RPBE run on LuIr7(111) surface (Fm-3m), slab: large finished: RPBE Ead(H2O) = -0.67 eV, RPBE Ead(NH3) = -0.86 eV, DFT-RPBE adsorption energy of H2O relative to that of NH3 = 0.18 eV
RPBE run on K2NiF4-type Sr2VO4(001) surface, slab: large finished: RPBE Ead(H2O) = -0.53 eV
RPBE run on KMn2N2(001) surface (I4/mmm) finished: RPBE Ead(H2O) = -0.52 eV
RPBE run on thortveitite (scandium disilicate) (C2/m), (110) facet finished: RPBE Ead(H2O) = -0.74 eV
RPBE run on CaCu5-type LaNi5 (P6/mmm), (10-10) surface, slab: large finished: RPBE Ead(H2O) = -0.44 eV
RPBE run on YCo2B2(001) surface (I4/mmm), slab: large finished: RPBE Ead(H2O) = -0.68 eV, RPBE Ead(NH3) = -0.81 eV, DFT-RPBE adsorption energy of H2O relative to that of NH3 = 0.121 eV